GGA-PBEsol predicts that a neutral vacancy on the bismuth sublattice (VBi) in zinc-blende gallium bismuthide (supercell size: 32 atoms) has an average outward displacement of the defect's nearest neighbors of -0.853 Å and a largest displacement of a host atom of 0.853 Å.
r²SCAN gives a (010) film of TiIrSi2 (about 9 Å thick (on the ordered crystal's own axes)) a calculated E_gap of 0.00 eV.
GGA-PBEsol gives a carbon atom occupying a fluorine lattice site (C_F) in vanadium(II) fluoride (No. 136) (biaxial ε_∥ = +0.5% on (001), doping level 1/16) a total spin moment per cell of 21 μB and a largest atomic spin magnetic moment of 2.545 μB.
GGA-PBE predicts that the (100) surface of BAl2P2As (Imm2) (9.2 Å film) (remark: doubtful: it includes the strain energy of another functional's geometry) has a specific surface energy of 0.86 J/m^2.
GGA-PBE gives the (110) surface plane of NiFe (No. 123) (d_slab = 3.4 Å) a magnetic moment per atom of 1.81 μB/atom.
optB88-vdW predicts that TiPBr (No. 59) has a density of states within about 0.2 eV of the Fermi energy of 0.202 states/eV per atom.
DFT-LDA gives an isolated sheet of ordered Cd0.5Zn0.5Cl2 (No. 12) (thickness 1 layer) an electron affinity of 4.07 eV.
GGA-PBE gives a neutral Al vacancy in CsAlO2 (Fd-3m) (32-atom cell, from the pure elements) a ΔE_f of 12.39 eV.
PET-MAD-S 1.6 (machine-learned potential) gives TiPtSi2 (Pmn21) a Voigt–Reuss–Hill shear modulus of 54.27 GPa and a polycrystalline Young's modulus (Hill) of 145.0 GPa.
rSCAN gives zinc-blende GaP (F-43m) a calculated smallest direct gap of 2.386 eV. Measurements on GaP (F-43m) find a smallest direct gap of 2.9 eV (extrapolated to 0 K, photoconductivity).
DFT-LDA gives orthorhombic TiNiSi (No. 62) (remark: doubtful: it includes the strain energy of another functional's geometry) a ΔE_f of -0.87 eV/atom.
GGA-PBEsol gives ordered Zr0.6Ti0.4N (No. 12) (remark: doubtful: it includes the strain energy of another functional's geometry) a ΔE_f of -1.96 eV/atom.